homogeneous gas-phase protolytic reaction between SnCl4 and N2H4 producing Sn(NH2NH)Cl3 and HCl
functional: ωB97X-D3(BJ)
Sn-N distance (new bond in the first product): 1.99 Å
Sn-N Mayer bond order (new bond in the first product): 1.05
Hirshfeld charge on the Sn in the first product: 0.59 e
H-Cl distance (new bond in the second product): 1.28 Å
H-Cl Mayer bond order (new bond in the second product): 0.99